Compound; Symmetry; Case; Theory; Remark; Result
gaseous 2,2,6,6-tetramethyl-3,5-heptanedione (enol) (Hthd); -; "O atom (bonded to C; accepting an H bond from O), molecule in isolation"; PBEsol ΔSCF on r2SCAN+rVV10 geometries; -; "O 1s photoelectron peak position on a vacuum-referenced binding-energy scale calibrated with one experimental line 537.08 eV; shift in O 1s core ionisation energy relative to oxygen attached to 2 H in H2O gas -2.82 eV"
one N atom replacing one O atom in amorphous In-Ga oxide (In:Ga atomic ratio 1:1); -; where the host O had one 1.83 Å bond to Ga and two bonds to In of 2.09 and 2.10 Å; r2SCAN; "a learned potential made the glass; not checked against measurements, and a related check on crystals missed; a single hole may be bound too weakly; one site in one model; includes a lasting rearrangement of the glass; the holes would rather be in the valence band"; effective two-electron correlation energy (U_eff) 1.45 eV
gas-phase reaction Sn(MeCp)2 → Sn(MeCp) + MeCp; -; -; ωB97M(2)//PBE0-D3(BJ); not checked against measurements; bond dissociation enthalpy at 298 K 274.7 kJ/mol
pair of neutral He and Cs atoms in vacuum; -; energies in the center-of-mass system, collision at zero impact parameter, lowest state found; scalar-relativistic CCSD(T); not checked against measurements; "r_min at 1 eV 2.110 angstrom; r_min at 3 eV 1.770 angstrom; r_min at 10 eV 1.386 angstrom; r_min at 30 eV 1.032 angstrom; r_min at 100 eV 0.721 angstrom; r_min at 300 eV 0.4888 angstrom"
the reaction cyclo[C(CH(CH3)2)CHCHC(CH3)(O)CHCH]* + O* → cyclo[C(CH(CH3)2)CHCC(CH3)(O)CHCH]* + OH* on Ru(10-15); -; -; harmonic transition-state theory on RPBE//rev-vdW-DF2; a much lower path may exist; "log₁₀(k1/s⁻¹), forward step, per site with θ = 1 for each adsorbed reactant, T = 200 °C -8.3; log₁₀(k1/s⁻¹), forward step, per site with θ = 1 for each adsorbed reactant, T = 300 °C -4.6; log₁₀(k1/s⁻¹), forward step, per site with θ = 1 for each adsorbed reactant, T = 400 °C -2.1; log₁₀(k_−1/s⁻¹), reverse step, per site with θ = 1 for each reacting adsorbate, T = 300 °C 0.6"
monoclinic HfO2; P21/c; S on O's site, charge -1, spin 1/2, on the O site with 3 Hf at a mean 2.08 Å, about C1 symmetry, nucleus: Hf with 6 O at 2.14 to 2.26 Å and 1 S at 2.39 Å, with the most spin; r2SCAN on HSE06 geometries; "hardly checked against measurements for such a metal; the orbital term is left out, and may be large; the isotropic part lacks core polarization"; "¹⁷⁷Hf isotropic hyperfine parameter a_iso -26.5 MHz; axial hyperfine constant b of hafnium-177 with A∥ = a + 2b 4.44 MHz"
an O vacancy near the interface of amorphous HfO2 on amorphous In3GaZn2O8; -; 1.2 Å into the amorphous In3GaZn2O8 from interface 1, total charge 0, reaction: the O vacancy + H2 → 2 H on its cations; r2SCAN + transition-state theory with a kT/h prefactor; "one path at one site in one model; not checked against measurements"; "order of magnitude, log10(k/s⁻¹), of the forward rate with zero-point vibrational energy correction at 125 °C -1.4; order of magnitude, log10(k/s⁻¹), of the forward rate with zero-point vibrational energy correction at 400 °C 4.7; base-10 logarithm of the reverse rate constant (s⁻¹) including zero-point energy at 125 °C -6.9; base-10 logarithm of the reverse rate constant (s⁻¹) including zero-point energy at 400 °C 1.4"
clean RuAl(110); -; O atom (bonded to Al and 2 Ru of the surface) of adsorbed atomic O, at a coverage of 1.00/nm²; r2SCAN on r2SCAN+rVV10 geometries; -; "ground-state q_Bader(O) -1.16 e; Bader charge on O in the core-hole state, including the charge of the hole -0.80 e; Bader electrons gained by the adsorbate upon core-hole creation (overestimates the charge transfer) 0.64"
Mo3NPd2; P4132, cubic; r2SCAN-relaxed structure; PBEsol + Boltzmann transport with a constant relaxation time; "the same calculation in r2SCAN missed its lab check on Hall coefficients for a constant mean free path; the mean Hall coefficient's sign depends on the scattering that is assumed"; initial slope dρ_H/dB of the ordinary Hall resistivity at 295 K (negative if electron-like) -4.30 ×10⁻¹⁰ m³/C
the gas-phase dissociative electron attachment e⁻ + HfMeCl → HfMe⁻ + Cl; -; -; CCSD(T)//ωB97X-D3(BJ); "not checked against measurements; spin-contaminated"; thermodynamic threshold (T = 0 K) 5.02 eV
amorphous multicomponent oxide with In, Ga and Zn cations in a mole ratio of 1:3:6; -; O atom (neighbours Ga at 1.89 Å (which has 4 O), Ga at 1.90 Å (4 O), Ga at 1.91 Å (4 O)), defect-free, melt-quenched sample 4, broadened by 1 eV, energy scale aligned to the experimental peak of ZnO; r2SCAN with half a core hole; "such values missed their lab check; a learned potential made the glass"; "O K-edge absorption threshold (taken at a cross-section of 0.25 Mb) 533.07 eV; normalized first moment of the O K-edge XAS spectrum over 528–548 eV 539.09 eV; O K-edge absorption peak energy (single peak) 537.9 eV"
the gas-phase dissociative ionization e⁻ + AlH(OSiMe3) → Al(OSiMe3) + H⁺ + 2 e⁻; -; -; r2SCAN-D4//ωB97X-D3(BJ); not checked against measurements; thermodynamic threshold (T = 0 K) 15.28 eV